Computed values

Crystal, Space group, System, Theory, Remark, Result
NiMn2SnO6, R3, +1.5% biaxial strain in the (0001) plane, GGA-PBE, -, relative change in the (0001) interplanar spacing -1.539 %
PtSnS2Se2, -, "ultrathin sheet, biaxial in-plane strain ε = +1.6%", HSE, -, theoretical smallest direct gap 1.921 eV
NiCu2Se3, P-6m2, P = 3 GPa, rVV10, -, theoretical energy band gap 0.00 eV
AgMg14Sb, P-6m2, -, optB88-vdW, -, volume 22.1 Å³ per atom
SiGe9, Imm2, -, RPBE, -, volume 24.2 Å³ per atom
NbTaNa2O6, Pmm2, P = 12 GPa, r²SCAN, -, cell parameter a 3.867 Å; unit-cell parameter b 7.733 Å; unit-cell parameter c 3.908 Å; D_calc 5.908 g cm⁻³; mean NN distance 2.035 Å
AlInN2O8, C2, -, revPBE, doubtful, hole effective mass (harmonic mean over directions) 4.408 m_e
Hf2Te3Se, -, ultrathin sheet, GGA-PBE, -, E_form -0.95 eV per atom
SnHfSr2O6, C2/m, P = 4 GPa, GGA-PBE, -, volume 13.5 Å³ per atom
ScSbSe2Te, R3m, +2.25% uniaxial strain along [1-100], LDA, -, hole effective mass (harmonic mean over directions) 0.374 m_e; E(ε) − E(0) 2.897 meV/atom; uniaxial stress σ (positive in tension) 1.599 GPa
GeSiO4, P2_12_12, -, HSE06@PBE, -, theoretical energy band gap 5.23 eV
Ga3As2Bi, I-4m2, -, GGA-PBE, -, D_calc 5.878 g cm⁻³; mean NN distance 2.562 Å; cell parameter a 4.230 Å; unit-cell parameter c 17.93 Å; average of the 4 shortest interatomic distances from the Bi site 2.714 Å
BiNaTe2, R3m, -, GGA-PBE, doubtful: it includes the strain energy of another functional's geometry, E_form -0.38 eV per atom
Ga4Pt4YLa, P4mm, +2% equibiaxial strain in (001), PET-OMat-S (machine-learned potential), -, E(ε) − E(0) 2.050 meV/atom; mean in-plane normal stress in the tension-positive convention 0.793 GPa
cubic ZrPbO3, Pm-3m, P = 4 GPa, HSE06@PBE, -, theoretical energy band gap 3.49 eV
YIn2N3, C2/c, -3% biaxial strain in the (001) plane, GGA-PBEsol, -, E(ε) − E(0) 28.91 meV/atom; mean in-plane normal stress in the tension-positive convention -12.09 GPa
21R-SiC, -, -0.75% uniaxial strain parallel to [0001], PET-OMat-S (machine-learned potential), -, E(ε) − E(0) 1.059 meV/atom; uniaxial stress σ (positive in tension) -4.146 GPa
RuBi2PbO6, Pmm2, P = 12 GPa, optB86b-vdW, -, density of states N(E) averaged over approximately EF ± 0.2 eV 0.323 states/eV per atom
PdPtFeMn, Pmmm, -, GGA-PBE, not the ground state, density of states N(E) averaged over approximately EF ± 0.2 eV 1.042 states/eV per atom; spin polarization near EF -59.35 %; maximum site-projected spin moment 3.685 μ_B
spinel In2ZnO4, -, +2.4% uniaxial strain parallel to [001], WC, -, E(ε) − E(0) 2.803 meV/atom; uniaxial stress σ (positive in tension) 3.036 GPa
ilmenite-type MgSnO3, R-3, -, r2SCAN+D3(BJ), -, Hill shear modulus 86.80 GPa; Young's modulus (Voigt–Reuss–Hill average) 221.4 GPa; elastic stiffness coefficient c11 313.7 GPa; elastic stiffness coefficient c12 132.4 GPa; elastic stiffness coefficient c13 88.46 GPa
GaInAs2, P3m1, -, PET-OMat-S (machine-learned potential), -, volume 26.8 Å³ per atom
MoTiN2, P-6m2, P = 3 GPa, PET-OMat-S (machine-learned potential), -, volume 9.8 Å³ per atom
NbFeS4, P2/m, P = 3 GPa, LDA, -, density of states N(E) averaged over approximately EF ± 0.2 eV 0.623 states/eV per atom; spin polarization near EF -26.96 %; maximum site-projected spin moment 0.750 μ_B
NaCd, Pmmn, -, PW91, -, volume 25.4 Å³ per atom
Al2InN3, Cc, -0.75% equibiaxial strain in (001), GGA-PBEsol, -, volume 11.8 Å³ per atom
Ge3SiO8, Cmmm, +1% equibiaxial strain in (001), HSE06@PBE, -, theoretical energy band gap 4.16 eV
Na3ScF6, Fm-3m, -, r²SCAN, -, average electron effective mass 0.61 m_e
NaCsF2, R-3m, -, GGA-PBE, -, static dielectric constant ε0 11.4
Ni3PdGe2Si2, Pm, +1.5% equibiaxial strain in (010), r²SCAN, -, volume 13.4 Å³ per atom
Bi5Au2, I4/mmm, P = 8 GPa, GGA-PBE, -, volume 24.8 Å³ per atom
In6GaP5As2, I4mm, -, WC, "doubtful: the average over energy may be far from the value at the Fermi level itself, and can even change the other way", density of states N(E) averaged over approximately EF ± 0.4 eV 0.441 states/eV per atom